According to a learned potential (on structures that it relaxed and DFT didn't), Ba2SiTe4 in P21/m (ion: Ba, by: vacancy, directions: 1) has a MLIP migration energy for vacancy-mediated Ba diffusion along the most favorable pathway of 0.96 eV.